DFT results

Ga- and Sn-doped SiGe (10% Ge, [Ga] = 10^19.5 cm⁻³, [Sn] = 10^20 cm⁻³) grown at 900 °C by VASP (PBEsol with hybrid band edges) -> log10 p (cm^-3) 19.50, acceptor ionization energy 0.0396 eV, base-10 logarithm of the compensating charge per cubic centimeter 14.27, supersaturation of the dopant -0.0316 eV
zinc-doped GaSb containing 20 mol% GaAs, with a dopant concentration of 10^15.3 cm⁻³, grown at 550 °C and anion share 0.42 by our DFT code (r2SCAN) -> log10 p (cm^-3) 17.07, acceptor ionization energy 0.0130 eV, supersaturation of the dopant -1.36 eV
MoTe2 with 15% MoSe2, doped with 10^19.4 cm⁻³ Nb, grown at 675 °C with anion share 0.1 by VASP (PBEsol with hybrid band edges) -> log10 p (cm^-3) 18.77, supersaturation of the dopant -0.492 eV
10^18.5 cm⁻³ Zn-doped GaSb from growth at 700 °C and anion share 0.85 by VASP (PBEsol) -> log10 p (cm^-3) 19.30, acceptor ionization energy 0.0105 eV, supersaturation of the dopant -0.976 eV
10^18.45 cm⁻³ Be-doped GaAs from growth at 1000 °C and anion share 0.65 by VASP (PBEsol with hybrid band edges) -> log10 p (cm^-3) 18.45, base-10 logarithm of the compensating charge per cubic centimeter 16.35, supersaturation of the dopant -1.05 eV
10^19 cm⁻³ Li-doped CuI from growth at 150 °C and anion share 0.85 by VASP (PBEsol with hybrid band edges) -> log10 p (cm^-3) 18.58, acceptor ionization energy 0.150 eV, base-10 logarithm of the compensating charge per cubic centimeter 15.43, log₁₀ of the solubility C$_{sol}$ in cm⁻³ 21.03, supersaturation of the dopant -0.171 eV
BP with 40% BAs, doped with 10^18.92 cm⁻³ Be, grown at 900 °C with anion share 0 and 10^−3 bar of hydrogen, annealed at 575 °C by VASP (PBEsol with hybrid band edges) -> log10 p (cm^-3) 18.77, base-10 logarithm of the compensating charge per cubic centimeter 13.39, supersaturation of the dopant 0.0965 eV
3C polytype of SiC containing 10^16.2 In dopant atoms/cm³ after 2200 °C growth in a 10^−4 bar hydrogen ambient with anion share 0.9 followed by annealing at 1250 °C by VASP (PBEsol) (remark: hydrogen from H2 or its compound with the anion, whichever gives it the lower chemical potential) -> log10 p (cm^-3) 15.63, acceptor ionization energy 0.185 eV, log₁₀ of the solubility C$_{sol}$ in cm⁻³ 15.40, supersaturation of the dopant 0.394 eV
WSe2, doped with 10^20.65 cm⁻³ Nb, grown at 1100 °C with anion share 0.6 by VASP (PBEsol) -> log10 p (cm^-3) 20.65, acceptor ionization energy 0.0789 eV, log₁₀ of the solubility C$_{sol}$ in cm⁻³ 21.23, supersaturation of the dopant -0.415 eV
10^18.5 cm⁻³ Sb-doped MoTe$_2$ from growth at 650 °C and anion share 0 by our DFT code (r2SCAN) -> log10 p (cm^-3) 18.04, acceptor ionization energy 0.121 eV, log₁₀ of the solubility C$_{sol}$ in cm⁻³ 19.23, supersaturation of the dopant -0.158 eV
SnS, doped with 10^19.95 cm⁻³ Na and 10^19.6 cm⁻³ Sb, grown at 375 °C with anion share 1 by VASP (PBEsol with hybrid band edges) -> log10 p (cm^-3) 19.69, acceptor ionization energy 0.00140 eV, log₁₀ of the solubility C$_{sol}$ in cm⁻³ 20.05, supersaturation of the dopant -0.0451 eV
10^18.3 cm⁻³ Mg-doped InP from growth at 1000 °C and anion share 0.6 by HSE (33% exact exchange) defect energies in mass action -> log10 p (cm^-3) 18.11
ZnTe, doped with 10^20.2 cm⁻³ As, grown at 1000 °C with anion share 0.25 by VASP (PBEsol) -> log10 p (cm^-3) 20.20, base-10 logarithm of the compensating charge per cubic centimeter 16.02, log₁₀ of the solubility C$_{sol}$ in cm⁻³ 20.46, supersaturation of the dopant -0.163 eV
beryllium-doped BP with a dopant concentration of 10^20.35 cm⁻³, annealed at 700 °C after growth at 1100 °C, an anion share of 0.5 and a hydrogen partial pressure of 10^−1 bar by VASP (PBEsol with hybrid band edges) -> log10 p (cm^-3) 20.00, log₁₀ of the solubility C$_{sol}$ in cm⁻³ 18.90, supersaturation of the dopant 0.663 eV
10^17.3 cm⁻³ Li-doped ZnSe from growth at 600 °C and anion share 1 by VASP (PBEsol) -> log10 p (cm^-3) 17.22, supersaturation of the dopant -0.759 eV
niobium-doped WS$_2$ containing 27 mol% WSe$_2$, with a dopant concentration of 10^20.7 cm⁻³, grown at 1100 °C and anion share 0.7 by HSE06 defect energies with mass action -> log10 p (cm^-3) 20.70, log₁₀ of the solubility C$_{sol}$ in cm⁻³ 20.73, supersaturation of the dopant -0.0188 eV
aluminum-doped 4H-SiC with a doping concentration of 10^17.55 cm⁻³, grown at 1500 °C and anion share 0.8 by HSE06 defect energies in mass action -> log10 p (cm^-3) 16.75, supersaturation of the dopant -1.13 eV
10^17.6 cm⁻³ Nb-doped MoSe$_2$ from growth at 1100 °C and anion share 0.6 by VASP (PBEsol) -> log10 p (cm^-3) 17.42, acceptor ionization energy 0.0840 eV, log₁₀ of the solubility C$_{sol}$ in cm⁻³ 21.17, supersaturation of the dopant -1.55 eV
InAs incorporating 47% GaAs and 10^19.2 beryllium atoms per cm³, grown at 500 °C with anion share 0.8 under a hydrogen pressure of 10^−1 bar and subsequently heat-treated at 400 °C by VASP (PBEsol with hybrid band edges) -> log10 p (cm^-3) 19.19, acceptor ionization energy 0.0173 eV, base-10 logarithm of the compensating charge per cubic centimeter 17.13, log₁₀ of the solubility C$_{sol}$ in cm⁻³ 18.67, supersaturation of the dopant 0.164 eV
zinc-doped AlSb with a dopant concentration of 10^18.2 cm⁻³, annealed at 400 °C after growth at 500 °C, an anion share of 0.6 and a hydrogen partial pressure of 10^−1 bar by HSE (33% exact exchange) defect energies in mass action -> log10 p (cm^-3) 18.08, base-10 logarithm of the compensating charge per cubic centimeter 12.51, supersaturation of the dopant -0.441 eV
10^19.8 cm⁻³ Ta-doped WS$_2$ from growth at 1100 °C and anion share 0.3 by our DFT code (r2SCAN) -> log10 p (cm^-3) 19.80, supersaturation of the dopant -0.664 eV
10^16 cm⁻³ Cd-doped GaAs from growth at 1000 °C and anion share 0.75 by our DFT code (r2SCAN) -> log10 p (cm^-3) 15.98, base-10 logarithm of the compensating charge per cubic centimeter 15.2, log₁₀ of the solubility C$_{sol}$ in cm⁻³ 20.19, supersaturation of the dopant -1.54 eV
CuI with 20% CuBr, doped with 10^16.5 cm⁻³ Se, grown at 350 °C with anion share 0.81 by VASP (PBEsol with hybrid band edges) -> log10 p (cm^-3) 18.93, base-10 logarithm of the compensating charge per cubic centimeter 18.41, log₁₀ of the solubility C$_{sol}$ in cm⁻³ 18.84, supersaturation of the dopant -0.151 eV
10^20.7 cm⁻³ Zn-doped GaAs from growth at 1000 °C and anion share 0.5 by VASP (PBEsol with hybrid band edges) -> log10 p (cm^-3) 20.27, acceptor ionization energy 0.0223 eV, supersaturation of the dopant 0.104 eV
GaAs, doped with 10^20.55 cm⁻³ Zn, grown at 900 °C with anion share 0.7 by our DFT code (r2SCAN) -> log10 p (cm^-3) 20.55, log₁₀ of the solubility C$_{sol}$ in cm⁻³ 20.75, supersaturation of the dopant -0.144 eV
beryllium-doped GaAs containing 20 mol% GaP, with a dopant concentration of 10^16.7 cm⁻³, grown at 1000 °C and anion share 0.4 by VASP (PBEsol with hybrid band edges) -> log10 p (cm^-3) 16.69, supersaturation of the dopant -1.50 eV
10^19.5 cm⁻³ Na-doped CdTe from growth at 900 °C and anion share 1 by VASP (PBEsol with hybrid band edges) -> log10 p (cm^-3) 17.42, base-10 logarithm of the compensating charge per cubic centimeter 19.06
SnSe, doped with 10^19.77 cm⁻³ Na, grown at 590 °C with anion share 1 by HSE (33% exact exchange) defect energies in mass action -> log10 p (cm^-3) 19.79, base-10 logarithm of the compensating charge per cubic centimeter 16.31, supersaturation of the dopant -0.0331 eV
SnSe, doped with 10^16.3 cm⁻³ Ag, grown at 300 °C with anion share 1 by VASP (PBEsol with hybrid band edges) -> log10 p (cm^-3) 18.00, acceptor ionization energy 0.00916 eV, base-10 logarithm of the compensating charge per cubic centimeter 12.02, log₁₀ of the solubility C$_{sol}$ in cm⁻³ 18.27, supersaturation of the dopant -0.250 eV
10^18 cm⁻³ P-doped ZnTe from growth at 500 °C and anion share 0.6 by VASP (PBEsol with hybrid band edges) -> log10 p (cm^-3) 17.87, acceptor ionization energy 0.0447 eV, base-10 logarithm of the compensating charge per cubic centimeter 13.03, supersaturation of the dopant 0.197 eV
SnO, doped with 10^20.1 cm⁻³ K, grown at 400 °C with anion share 1 and 10^−2.5 bar of hydrogen, annealed at 275 °C by VASP (PBEsol with hybrid band edges) (remark: hydrogen from H2 or its compound with the anion, whichever gives it the lower chemical potential) -> log10 p (cm^-3) 20.10, base-10 logarithm of the compensating charge per cubic centimeter 17.37, log₁₀ of the solubility C$_{sol}$ in cm⁻³ 17.17, supersaturation of the dopant 0.619 eV
zinc-doped GaP with a dopant concentration of 10^18.75 cm⁻³, annealed at 350 °C after growth at 850 °C, an anion share of 0.5 and a hydrogen partial pressure of 10^−3.5 bar by VASP (PBEsol with hybrid band edges) -> log10 p (cm^-3) 18.63, acceptor ionization energy 0.0451 eV, base-10 logarithm of the compensating charge per cubic centimeter 16.85, supersaturation of the dopant -0.259 eV